formula, case, functional, remark, result
AlN, "Zr–vacancy complex (Zr_Al–V_N), charge 0, spin 1, about Cs symmetry, nucleus: Al with 4 N at 1.88 to 1.90 Å, 3.31 Å from the atom with the most spin, mean of 2 alike", r2SCAN on HSE06 geometries, "the sign means little, as η is near 1", ²⁷Al nuclear quadrupole coupling constant (NQCC) -1.67 MHz
α-Al₂O₃, "substitutional Hg impurity at the Al site, charge +1, spin 1, about C3 symmetry, nucleus: Al with 6 O at 1.83 to 2.03 Å, 2.82 Å from the atom with the most spin", PBEsol on HSE06 geometries, -, ²⁷Al nuclear quadrupole coupling constant (NQCC) 5.22 MHz; integrated spin magnetization in the atom's Voronoi volume -0.004 electrons